rhombohedral NaCa₂N (No. 166) was studied in r²SCAN+rVV10, where its ratio of the second-greatest to the greatest of the three principal plasma energies equals 1.

Within r²SCAN+rVV10, hexagonal Na₂Ta₃O₆ (No. 182) is found to have a ratio of the second-greatest to the greatest of the three principal plasma energies of 1.

Within r²SCAN+rVV10, hexagonal BaCuSi (No. 194) is found to have a ratio of the second-greatest to the greatest of the three principal plasma energies of 1.

Within r2SCAN meta-GGA, KMoO3 (Pm-3m) is found to have a ratio of the second-greatest to the greatest of the three principal plasma energies of 1 and a redness a* less yellowness b* of 33.

orthorhombic BaPt (No. 63) was studied in r²SCAN+rVV10 (remark: only rough, in a semimetal), where its ratio of the second-greatest to the greatest of the three principal plasma energies equals 0.68.

hexagonal SrYS₂ (No. 194) was studied in r2SCAN meta-GGA, where its ratio of the second-greatest to the greatest of the three principal plasma energies equals 1, its mean ε2 of the transitions between bands from 800 to 2500 nm equals 1.4, its mean absorption of a small sphere in water from 700 to 1350 nm equals 3.5 μm² per μm³ and its mean absorption of a small sphere in water from 400 to 700 nm equals 18.7 μm² per μm³.

cubic MgCuGe (No. 216) was studied in r2SCAN meta-GGA, where its ratio of the second-greatest to the greatest of the three principal plasma energies equals 1.

fluorite-type CuAl2 (Fm-3m) was studied in r2SCAN meta-GGA, where its ratio of the second-greatest to the greatest of the three principal plasma energies equals 1.

BaCu2As2 (I4/mmm) was studied in r²SCAN+rVV10, where its ratio of the second-greatest to the greatest of the three principal plasma energies equals 1.

Within r²SCAN+rVV10, rhombohedral NaSnSe₂ (No. 166) is found to have a ratio of the second-greatest to the greatest of the three principal plasma energies of 1.

cubic NaLi₂Ge (No. 225) was studied in r2SCAN meta-GGA, where its ratio of the second-greatest to the greatest of the three principal plasma energies equals 1.

cubic Hf₄CN₃ (No. 221) was studied in r2SCAN meta-GGA, where its ratio of the second-greatest to the greatest of the three principal plasma energies equals 1.

Within r2SCAN meta-GGA, tetragonal ScHfN₂ (No. 141) is found to have a ratio of the second-greatest to the greatest of the three principal plasma energies of 1.

tetragonal Li₅Pt₃Sb₃ (No. 119) was studied in r2SCAN meta-GGA, where its ratio of the second-greatest to the greatest of the three principal plasma energies equals 1.

Within r²SCAN+rVV10, tetragonal Na₃Sn₂Bi (No. 123) is found to have a ratio of the second-greatest to the greatest of the three principal plasma energies of 1.

cubic Li₂MgBi (No. 225) was studied in r2SCAN meta-GGA, where its ratio of the second-greatest to the greatest of the three principal plasma energies equals 1.